First-principles data

[PET-OMAD-S (machine-learned potential)] Al7GaN8 [Cm]: volume per atom = 10.6 Å^3/atom
[GGA-PBEsol] CdSe5Zn4 [I-4m2]: volume per atom = 23.5 Å^3/atom